An O atom (bonded to 1 In, 2 Ga and 1 Zn; to 3 In and 1 Ga without the defect; 1.86 Å from the defect) at an O vacancy holding one H (charge -1; as H on metal; the missing O was bonded to 3 In and 1 Ga; nearest metals Ga at 1.5 Å, Zn at 1.9 Å, Ga at 2.2 Å, Zn at 3.2 Å and Ga at 3.3 Å) in amorphous InGaZnO4 was studied in LAK on r²SCAN geometries (remark: such values missed their lab check; a learned potential made the glass; metals trap two of the electrons, and in HSE06 such forms are almost never as stable as charge +1), where its ¹⁷O quadrupole coupling constant (C_Q) equals 4.02 MHz.